Simulation summary

HSE06 hybrid DFT gives the F-H pair (F_O–H_i) in HfO4Si (I4_1/amd, no. 141) (charge +1, spin 1/2, about C1 symmetry, nucleus: F with 1 Si at 1.70 Å and 2 Hf at 2.28 to 2.60 Å, part of the defect, 2.01 Å from the atom with the most spin) (remark: this charge is never the stable one; in a test radical the isotropic part was over 25% off the all-electron value) a smallest-magnitude principal value of the ¹⁹F hyperfine tensor of 289 MHz, a principal value of A(¹⁹F) with the second-largest magnitude of 291 MHz, a principal fluorine-19 hyperfine coupling of greatest magnitude of 636 MHz and a core spin-polarization component of the ¹⁹F isotropic HFCC of -73.1 MHz.